DFT results

orthorhombic GdCu<sub>4</sub>Al (space group Cmmm) was studied in r2SCAN meta-GGA, where its net spin moment equals 0.00 Bohr magnetons per atom. orthorhombic NpSc<sub>2</sub>Hf<sub>2</sub>Pt<sub>5</sub> (space group Cmcm) was studied in r2SCAN meta-GGA, where its calculated band-gap energy equals 0.00 eV. Sr3BN3 (space group P4/mmm) was studied in r2SCAN+rVV10, where its formation energy from the elements equals -1.16 eV per atom. Within r2SCAN+U, CoCrO(PO4) (space group C2/c) is found to have a largest altermagnetic band splitting of 0.53 eV. Within r2SCAN+rVV10, orthorhombic GeSeS (space group Pmm2) is found to have a formation energy from the elements of -0.30 eV per atom. Within r2SCAN meta-GGA, orthorhombic ScPt<sub>2</sub>Ge (space group Pnma) is found to have a shear modulus of 55.4 GPa and a Young's modulus of 149 GPa. orthorhombic LuScNi<sub>2</sub>P<sub>2</sub> (space group Pmn2<sub>1</sub>) was studied in r2SCAN meta-GGA, where its density equals 7.65 g/cm^3, its decomposition energy (negative if stable) equals 48 meV/atom, its cohesive energy (E<sub>coh</sub>) equals 5.31 eV per atom and its total density of states (TDOS) at E<sub>F</sub> equals 0.06 per eV per atom. In the lab, MoF3 (rhombohedral VF3 type, R-3c) shows an ordered moment of 3 μB (for Mo, approximate, neutron diffraction). Within r2SCAN+U, rhombohedral MoF<sub>3</sub> (space group R32) is found to have a maximum local moment m<sub>max</sub> of 1.74 μB, a saturation magnetization of 0.00 T and an energy advantage of parallel spin alignment over the best alternative arrangement of -30 meV per magnetic atom.